DFT results

We ran rigid-ion Morse (force field) on spinel Mg2GeO4 and found that its longitudinal sound velocity v_l (polycrystalline) is 8.186 km s⁻¹, its isotropic aggregate V_S is 4.484 km s⁻¹ and its elastic-constant Debye temperature T_D is 682.6 K. Experiment gives it a longitudinal speed of sound of 8.54 km/s (spinel, polycrystal) and a transverse speed of sound of 4.9 km/s (spinel, polycrystal).

When GaAl2In3N5As (Cm) is calculated with PET-OMat-S (machine-learned potential), the longitudinal sound velocity v_l (polycrystalline) is 5.599 km s⁻¹, the isotropic aggregate V_S is 2.901 km s⁻¹ and the elastic-constant Debye temperature T_D is 391.4 K.

We ran PBEsol on Al4TeS3Se2 (Cm) and found that its longitudinal sound velocity v_l (polycrystalline) is 3.986 km s⁻¹, its isotropic aggregate V_S is 2.303 km s⁻¹ and its elastic-constant Debye temperature T_D is 256.4 K.

We ran MACE-MPA-0+D3(BJ) (machine-learned potential) on Al11InP2Sb10 (Amm2) and found that its longitudinal sound velocity v_l (polycrystalline) is 4.834 km s⁻¹, its isotropic aggregate V_S is 2.510 km s⁻¹ and its elastic-constant Debye temperature T_D is 276.6 K.

We ran PET-OMat-S (machine-learned potential) on Mn8N (Fm-3m) and found that its longitudinal sound velocity v_l (polycrystalline) is 5.914 km s⁻¹, its isotropic aggregate V_S is 3.573 km s⁻¹ and its elastic-constant Debye temperature T_D is 534.8 K.

When Ni2Pd2Au3In2 (Cm) is calculated with PBEsol, the longitudinal sound velocity v_l (polycrystalline) is 3.963 km s⁻¹, the isotropic aggregate V_S is 1.633 km s⁻¹ and the elastic-constant Debye temperature T_D is 220.4 K.

When NbTaIn2O8 (P2) is calculated with PBEsol, the longitudinal sound velocity v_l (polycrystalline) is 6.099 km s⁻¹, the isotropic aggregate V_S is 3.073 km s⁻¹ and the elastic-constant Debye temperature T_D is 447.0 K.

When tausonite (TiSrO3) is calculated with HSE06, the longitudinal sound velocity v_l (polycrystalline) is 8.352 km s⁻¹, the isotropic aggregate V_S is 4.921 km s⁻¹ and the elastic-constant Debye temperature T_D is 712.3 K. In the lab, TiSrO3 (Pm-3m) shows a longitudinal speed of sound of 8.03 km/s (perovskite, isotropic aggregate value), a transverse speed of sound of 4.78 km/s (perovskite structure, polycrystal) and a Debye temperature of 433 K (oxygen-deficient, n-type).

We ran HSE06 on Ti2MoWGe4Si4 (C222) and found that its longitudinal sound velocity v_l (polycrystalline) is 6.547 km s⁻¹, its isotropic aggregate V_S is 3.974 km s⁻¹ and its elastic-constant Debye temperature T_D is 536.5 K.

When RhCo2Pt (I-4m2) is calculated with PBEsol, the longitudinal sound velocity v_l (polycrystalline) is 5.211 km s⁻¹, the isotropic aggregate V_S is 2.779 km s⁻¹ and the elastic-constant Debye temperature T_D is 397.4 K.

We ran SevenNet-0 (machine-learned potential) on NaCaCoH6 (F-43m) and found that its longitudinal sound velocity v_l (polycrystalline) is 4.584 km s⁻¹, its isotropic aggregate V_S is 1.908 km s⁻¹ and its elastic-constant Debye temperature T_D is 291.1 K.

When VGe2O6 (C2/c) is calculated with PBEsol, the longitudinal sound velocity v_l (polycrystalline) is 5.825 km s⁻¹, the isotropic aggregate V_S is 3.045 km s⁻¹ and the elastic-constant Debye temperature T_D is 436.9 K.

When In2Ni2Rh4BC (I4/mmm) is calculated with PBEsol, the longitudinal sound velocity v_l (polycrystalline) is 5.580 km s⁻¹, the isotropic aggregate V_S is 2.659 km s⁻¹ and the elastic-constant Debye temperature T_D is 380.3 K.

We ran PET-OMat-S (machine-learned potential) on PtPS (P213) and found that its longitudinal sound velocity v_l (polycrystalline) is 4.437 km s⁻¹, its isotropic aggregate V_S is 2.051 km s⁻¹ and its elastic-constant Debye temperature T_D is 268.8 K.

We ran r2SCAN on PbInZn4Hf6 (I4/mmm) and found that its longitudinal sound velocity v_l (polycrystalline) is 3.836 km s⁻¹, its isotropic aggregate V_S is 2.045 km s⁻¹ and its elastic-constant Debye temperature T_D is 253.9 K.

We ran HISS on Nb5Ta (F-43m) and found that its longitudinal sound velocity v_l (polycrystalline) is 5.282 km s⁻¹, its isotropic aggregate V_S is 2.330 km s⁻¹ and its elastic-constant Debye temperature T_D is 296.7 K.